Computed values

glassy Nb2O5, reaction Nb-O + H2O → Nb-OH + H-O of one molecule with one Nb-O bond, initial state with the molecule next to one representative site: d(Nb–O) = 2.05 Å, ∠Nb–O–Nb = 110°, attacked Nb neighbors 7 O, leaving O neighbors 2 Nb; r2SCAN+rVV10 (remark: a learned potential made the glass; other bonds change too); distance from the attacked Nb to the leaving O 2.06 Å; distance from the attacked Nb to the molecule's O 4.41 Å; distance from the molecule's O to the transferred H 0.99 Å; distance from the leaving O to the transferred H 5.11 Å